Calculations on Mn(N₂H₄)(SO₄) (No. 56) with r²SCAN yield an energy separation to the next valence band of the same spin of 0.00 eV.

With r²SCAN+U+rVV10, we obtain for CsAgCoCl₄ (No. 11) an energy separation to the next valence band of the same spin of 0.00 eV.

With r²SCAN, we obtain for Ag₂PbGaF₈ (No. 10) an energy separation to the next valence band of the same spin of 0.23 eV.

Calculations on BaMn(PO₄)ClF (No. 14) with r²SCAN+U yield an energy separation to the next valence band of the same spin of 0.15 eV.

Calculations on Ac₂FeIrO₈ (No. 2) with r²SCAN+U yield an energy separation to the next valence band of the same spin of 0.01 eV.

Calculations on KPuBr6 (R-3) with r²SCAN+rVV10 yield an energy separation to the next valence band of the same spin of 0.00 eV.

With r²SCAN, we obtain for SrNb₁₀SiO₁₉ (No. 173) an energy separation to the next valence band of the same spin of 0.00 eV.

Calculations on Eu(NH₃)₂Br₂ (No. 12) with r²SCAN+rVV10 yield an energy separation to the next valence band of the same spin of 0.05 eV.

With r²SCAN+U, we obtain for Cu₂Ti₃W(PO₄)₆ (No. 1) an energy separation to the next valence band of the same spin of 0.06 eV and an energy separation between the spin-up and spin-down valence-band maxima of 0.03 eV.

Calculations on Ca₃Cr₂H₁₂ (No. 164) with r²SCAN yield an energy separation to the next valence band of the same spin of 0.01 eV.

Calculations on CsFeCl4 (Pnma) with r²SCAN+U+rVV10 yield an energy separation to the next valence band of the same spin of 0.00 eV.

Calculations on Pr₃ReO₇ (No. 63) with r²SCAN yield an energy separation to the next valence band of the same spin of 0.02 eV.